According to r2SCAN meta-GGA, Mn3Co2Ni (#123) has a magnetic moment per atom of 2.18 Bohr magnetons per atom.
According to DFT-LDA, LiNbO2 (P63/mmc) has a CBM effective mass of 1.62 m0.